| Formula | Case | Functional | Remark | Mo 3d5/2 BE (vs. E_F, one-point calibration to experiment) [eV] | Molybdenum 3d5/2 core-electron binding energy shift (ΔCEBE) from the same level in the substrate [eV] |
|---|---|---|---|---|---|
| Mo(110) (clean surface) | surface Mo atom (bonded to 10 Mo, and to N of the adsorbate; 0.1 Å above the adsorbate-free surface's top heavy atom) beside the adsorbed product of the step NH3 → NH2* + H* (NH3 dissociates at a bond to H), surface coverage 0.89 nm⁻² | RPBE ΔSCF on r2SCAN+rVV10 geometries | the product may have lower forms | 227.80 | -0.09 |